Calculated properties

Task: estimate the rigid-ion Morse (force field) result for orthorhombic O4 Si1 Sn1 (Cmmm, #65) ((001) in-plane biaxial strain of +1%).
Answer: energy relative to the unstrained cell 2.996 meV/atom and mean in-plane stress, positive in tension 4.699 GPa